First-principles data

1. a-In–Ga–Zn–O with cation ratio In:Ga:Zn = 10:1:1, O atom (bonded to 3 In and 1 Ga; to 2 In and 1 Ga without the defect; 3.50 Å from the defect) at an O vacancy holding two H (charge 0; as two H on metals; the missing O was bonded to 2 In, 1 Ga and 1 Zn; nearest metals Ga at 2.2 Å, Zn at 2.2 Å, In at 2.2 Å, In at 2.3 Å and In at 3.6 Å): r2SCAN meta-GGA (remark: such values missed their lab check; a learned potential made the glass) quadrupole coupling C_Q of ¹⁷O 3.33 MHz, field-gradient asymmetry η 0.66